Formula  Space group  System  Theory  min. optical phonon freq. at Γ (imag. as negative) [1/cm]
FeSi (iron monosilicide)  P6/mmm, No. 191  on the lattice of FeGe  GGA-PBEsol  168.9